Zr-Rh-Pd-Au compound ZrRhPdAu (Pmmm), +1.6% uniaxial deformation along [010] by SOGGA -> electronic DOS in a window of about ±0.2 eV centered on the Fermi energy 0.189 states/eV per atom, average Fermi velocity 3.724 10⁵ m/s, energy relative to the unstrained structure 2.493 meV atom⁻¹, tension-positive uniaxial stress 3.230 GPa
lutetium zirconium germanide (LuZrGe₄) (Pm) by PBEsol (remark: doubtful: it relaxed to a cell whose proportions differ from the given one's by over 8%) -> electronic DOS in a window of about ±0.2 eV centered on the Fermi energy 0.281 states/eV per atom, shear modulus (VRH average) 72.59 GPa, isotropic Young's modulus in the Voigt–Reuss–Hill (VRH) scheme 175.3 GPa, VRH Poisson's ratio 0.207, aggregate compressional wave velocity VP 4.851 km/s, shear sound speed (polycrystalline) 2.947 km/s